First-principles data

| Compound | Case | Theory | CBM depth below vacuum [eV] |
|---|---|---|---|
| GeS | sheet | PW91 | 3.40 |